Simulation summary

Calculations on Si(CH3)(OC(CF3)(CHC(CF3)(O)))* → SiOC(CF3)(CHC(CF3)(O))* + CH3* on Ru(0001) with harmonic transition-state theory on optB88-vdW//rev-vdW-DF2 (remark: the same calculation in rev-vdW-DF2 missed its lab check on barriers) yield a log10 of the forward rate constant in s⁻¹ (200 °C) of 0.8, a log10 of the forward rate constant in s⁻¹ (300 °C) of 2.8, a log10 of the forward rate constant in s⁻¹ (400 °C) of 4.3 and a log10 of the backward rate constant in s⁻¹ (300 °C, per site at unit coverages) of 6.6. Calculations on the dissociation of adsorbed CH3N(CH2)CH2CN(CH3)CH3 into adsorbed CH3N(CH)CH2CN(CH3)CH3 and H on Ni(111) with harmonic transition-state theory on r²SCAN+rVV10//rev-vdW-DF2 (remark: the same calculation in rev-vdW-DF2 missed its lab check on barriers) yield a log10 of the forward rate constant in s⁻¹ (200 °C) of 8.8, a log10 of the forward rate constant in s⁻¹ (300 °C) of 9.5, a log10 of the forward rate constant in s⁻¹ (400 °C) of 10.1 and a log10 of the backward rate constant in s⁻¹ (300 °C, per site at unit coverages) of 8.9. Calculations on the reaction SiI3N(CH3)2* → SiI2N(CH3)2* + I* on Si-terminated TaSi2(10-12) with harmonic transition-state theory on RPBE//rev-vdW-DF2 (remark: the reactant is unbound in this method, so this means little) yield a log10 of the forward rate constant in s⁻¹ (200 °C) of 8.6, a log10 of the forward rate constant in s⁻¹ (300 °C) of 9.2 and a log10 of the forward rate constant in s⁻¹ (400 °C) of 9.7. With harmonic transition-state theory on rev-vdW-DF2, we obtain for the reaction SiCH3* → CH3* + Si* on Si-terminated C49-TiSi2(021) (axes a < c < b) (remark: this method missed its lab check on barriers) a log10 of the forward rate constant in s⁻¹ (200 °C) of -3.1, a log10 of the forward rate constant in s⁻¹ (300 °C) of -0.3, a log10 of the forward rate constant in s⁻¹ (400 °C) of 1.7 and a log10 of the backward rate constant in s⁻¹ (300 °C, per site at unit coverages) of 0.1. With harmonic transition-state theory on optB88-vdW//rev-vdW-DF2, we obtain for the reaction CH2CHC(a) → CHCHC(a) + H(a) on IrSi(011), Si termination, b < a < c axis convention (remark: the same calculation in rev-vdW-DF2 missed its lab check on barriers) a log10 of the forward rate constant in s⁻¹ (200 °C) of 4.3, a log10 of the forward rate constant in s⁻¹ (300 °C) of 5.8, a log10 of the forward rate constant in s⁻¹ (400 °C) of 6.8 and a log10 of the backward rate constant in s⁻¹ (300 °C, per site at unit coverages) of 7.4. With harmonic transition-state theory on r²SCAN+rVV10//rev-vdW-DF2, we obtain for decomposition of surface-bound Rh(cyclo-CCHCHCHCH) to adsorbed Rh and adsorbed cyclo-CCHCHCHCH on rhodium (211) (remark: the same calculation in rev-vdW-DF2 missed its lab check on barriers; the slab's lower magnetic state isn't used) a log10 of the forward rate constant in s⁻¹ (200 °C) of 2.6, a log10 of the forward rate constant in s⁻¹ (300 °C) of 4.4, a log10 of the forward rate constant in s⁻¹ (400 °C) of 5.7 and a log10 of the backward rate constant in s⁻¹ (300 °C, per site at unit coverages) of 3.7. With harmonic transition-state theory on r²SCAN+rVV10//rev-vdW-DF2, we obtain for the dissociation of adsorbed Mo(C2H5)Br3 into adsorbed Mo(C2H4)Br3 and H on Mo(110) (remark: the same calculation in rev-vdW-DF2 missed its lab check on barriers) a log10 of the forward rate constant in s⁻¹ (200 °C) of 7.4, a log10 of the forward rate constant in s⁻¹ (300 °C) of 8.4, a log10 of the forward rate constant in s⁻¹ (400 °C) of 9.1 and a log10 of the backward rate constant in s⁻¹ (300 °C, per site at unit coverages) of -0.2. Calculations on the surface step SiH2(ads) → SiH(ads) + H(ads) on CsCl-structured RuSi(110) with mixed Ru/Si termination with harmonic transition-state theory on RPBE//rev-vdW-DF2 yield a log10 of the forward rate constant in s⁻¹ (200 °C) of 8.0, a log10 of the forward rate constant in s⁻¹ (300 °C) of 8.9, a log10 of the forward rate constant in s⁻¹ (400 °C) of 9.6 and a log10 of the backward rate constant in s⁻¹ (300 °C, per site at unit coverages) of 10.2.